Computed values

According to PET-MAD-S 1.6+D3(BJ) (machine-learned potential), a 2D form of BiSbS3 [Pnma] (1L) has a cleavage energy of 0.5 J/m².